ordered CsSbTe$_{0.5}$Se$_{1.5}$ (P1) | SCAN | conduction-band effective mass: 0.63 m₀
C18H16S2 (P21/c) | HSEsol | conduction-band effective mass: 2.59 m₀
eriochalcite (Cl$_{2}$CuH$_{4}$O$_{2}$), external pressure of 7.5 GPa | r2SCAN+rVV10 (remark: doubtful) | conduction-band effective mass: 1.70 m₀
ordered Si$_{0.125}$Ge$_{0.875}$ (P$\bar{4}$m2), external pressure of 3 GPa | r2SCAN (remark: doubtful) | conduction-band effective mass: 0.26 m₀
MgMoN$_{2}$ (magnesium molybdenum nitride) (P6$_{3}$/mmc), uniaxial [11$\bar{2}$0] strain of +0.5% | TASK | conduction-band effective mass: 0.56 m₀
Pb$_{3}$MgS$_{4}$ (lead magnesium sulfide) (P4/mmm), ε$_{biax}$ = +3% in the (001) plane, all other strains zero | PBEsol | conduction-band effective mass: 0.15 m₀
PbAs2S4 (R-3m) | GAM | conduction-band effective mass: 0.26 m₀
Al$_{6}$SSe$_{3}$Te$_{2}$ (P3m1) | rev-vdW-DF2 | conduction-band effective mass: 0.41 m₀
Ca3ZnO4 (Amm2) | PBEsol | conduction-band effective mass: 0.41 m₀
C$_{4}$H$_{16}$Cl$_{6}$N$_{2}$Pt (Immm), uniaxial [100] strain of -2.4% | HSE06+D3(BJ) (remark: doubtful) | conduction-band effective mass: 1.40 m₀
AgB$_{2}$LiS$_{4}$ (I$\bar{4}$), [110], [001] shear strain component = +1.12% | HSE06 | conduction-band effective mass: 0.42 m₀
C$_{34}$H$_{44}$ (P$\bar{1}$), external pressure of 4.5 GPa | rVV10 | conduction-band effective mass: 1.89 m₀